| Crystal | Space group | System | Method | Remark | Result |
|---|---|---|---|---|---|
| PmAgGa3 | I-4m2 | - | r²SCAN+rVV10 | 4f moments left out | magnetic moment per atom 0.00 μB per atom |
| HfTi2N4 | Cmcm | - | DFT-PBEsol | - | bulk modulus B0 270 GPa |
| ZnHfN2 | P3m1 | Au at an interstitial site (Au_{i}) | the study of a defect (r²SCAN, against HSE06's band edges) | - | ΔHf of the defect at EF = E_VBM + Eg/2 in its most favorable growth limit 4.20 eV; ΔEf of the interstitial (EF at mid-gap, μ of the pure element) 3.48 eV |
| Pd16O | I-43m | - | DFT (r2SCAN) | - | average volume per atom 14.8 Å3/atom |
| Y3ThO6 | P2_1/m | - | DFT (r2SCAN) | - | average volume per atom 14.2 Å3/atom |
| AlSiSe | R-3m | - | DFT (r2SCAN) | - | formation energy -0.59 eV/atom |
| Tc3Ni9Ga3Al | P4/mmm | double counting: fixed, kelvin: 600 | r²SCAN+DMFT at 600 K with a fixed double counting | - | relative DMFT spectral weight of the magnetic ions at the poorer gap edge (taken as 0 for no gap or a gap set by a wide band) 0.00 % |
| Hf4N3 | R-3m | - | DFT (r2SCAN) | - | average volume per atom 13.2 Å3/atom |
| ordered Ba0.9375Ca0.0625Zr0.25Ti0.75O3 | R3m | - | hybrid DFT (HSE06) | - | magnetic moment per atom 0.00 μB per atom |
| TcRhAl2 | Fm-3m | - | DFT (r2SCAN) | - | average volume per atom 13.5 Å3/atom |
| Li5InSe4 | Pmmn | - | DD-r²SCANH with spin-orbit coupling | - | computed E_gap 3.95 eV |
| Sc3ZrN3 | I-43m | Br at an interstitial site (Br_{i}) | DFT (r2SCAN) | - | M_tot(host cell + one Br atom) − M_tot(host cell) 0.00 μB |
| Ni3PtSi4 | P21/m | (210) surface, no spin | DFT (r2SCAN) | - | workfunction 5.19 eV |
| Sc5Sb4Te | Immm | - | r²SCAN+rVV10 | - | ρ 5.55 g/cm3; decomposition energy ΔEd (compound minus competing phases) 5 meV per atom; cohesion energy 4.67 eV/atom; DOS(EF) 0.25 per eV per atom |
| Mn2Pd4AlSn | R-3m | - | DFT (r2SCAN) | - | G-modulus 45 GPa; elastic modulus (E) 122 GPa |
| (11-2) Y2PtGe surface | P2_1/m | - | DFT (r2SCAN) | - | workfunction 3.72 eV |
| (112) Dy3Ni2B2N3 surface | I4/mmm | spin-restricted | DFT (r2SCAN) | - | E_surf 1.50 J/m2 |
| PrAlTeO6 | P-31c | - | HSE06 with spin-orbit coupling where it matters, at 300 K | without spin-orbit coupling | electron density-of-states effective mass (HSE06) 0.54 m0 |
| LaLuO3 | Pnma | - | r²SCAN (on a learned potential's structures, which DFT didn't relax again where its forces were small, with any size correction from that potential's own relaxations) | - | Em(V_O) along the lowest-barrier path 0.43 eV |
| Er5P4Se | R-3m | - | DFT (r2SCAN) | - | bulk modulus B0 94 GPa |
| Sr7Mn4InSb4O24 | P1 | - | hybrid DFT (HSE06) | - | max. atomic moment 4.05 μB; volume magnetization μ0M 0.02 T; FM stabilisation energy against the most favourable competing order -6 meV per magnetic atom |
| V64AlSi31C32 | P-6m2 | - | DFT (r2SCAN) | - | ρ 5.26 g/cm3; decomposition energy ΔEd (compound minus competing phases) 41 meV per atom; cohesion energy 5.98 eV/atom; DOS(EF) 0.49 per eV per atom |
| Ba7Cr(O2)8 | Cm | - | PBE0 | the magnetic order is undecided | max. atomic moment 2.97 μB; volume magnetization μ0M 0.11 T; FM stabilisation energy against the most favourable competing order 0.0 meV per magnetic atom |
| La2SnO5 | Pnma | - | hybrid DFT (HSE06) | - | computed lowest direct bandgap 4.63 eV |